DFT results

LiScRhSb (F-43m), (110) surface | GGA-PBEsol | work function φ 2.8 eV
tetragonal Mo$_{3}$Sb$_{4}$AsTe$_{2}$(112) slab (I4/mmm) | r²SCAN+rVV10 | work function φ 4.6 eV
orthorhombic VO$_{2}$(021) slab (Pbcn) | r²SCAN | work function φ 5.7 eV [experiment: VO2 (P21/c): work function = 4.81 eV]
tetragonal GaCoMg$_{2}$Ge$_{2}$(100) slab (P$\bar{4}$m2), no spin | r²SCAN | work function φ 4.0 eV